Computed values

We ran rev-vdW-DF2 on the reaction MoOF4(g) + 2 H2O(g) → Mo(s) + 3/2 O2(g) + 4 HF(g) (remark: this method missed its lab check, putting depositions too far uphill) and found that its ΔE_elec of reaction is 8.53 eV, its reaction free energy ΔG(T = 200 °C, pi = 1 bar for each gas) is 6.80 eV, its reaction free energy ΔG(T = 300 °C, pi = 1 bar for each gas) is 6.47 eV and its reaction free energy ΔG(T = 400 °C, pi = 1 bar for each gas) is 6.14 eV.
We ran rev-vdW-DF2 on the reaction Ru(tmm)(CO)3(g) + 7 N2O(g) → Ru(s) + 3 CO2(g) + 4 CO(g) + 3 H2(g) + 7 N2(g) (tmm: trimethylenemethane) (remark: this method missed its lab check, putting depositions too far uphill) and found that its ΔE_elec of reaction is -12.23 eV, its reaction free energy ΔG(T = 200 °C, pi = 1 bar for each gas) is -19.34 eV, its reaction free energy ΔG(T = 300 °C, pi = 1 bar for each gas) is -20.61 eV and its reaction free energy ΔG(T = 400 °C, pi = 1 bar for each gas) is -21.88 eV.